We ran PET-MAD-S 1.6 (machine-learned potential) on a neutral Sc antisite on the In site in AlIn₂Sc₄N₇ in C2/m (relative to the pure elements, supercell of 42 atoms) and found that its energy of formation is -4.73 eV.